Formula & Symmetry & Case & Method & Volume [Å³ per atom] \\
\hline
B₄P₂AsSb & Pmm2, #25 & -1% uniaxial deformation along [001] & MACE-MPA-0 (machine-learned potential) & 14 \\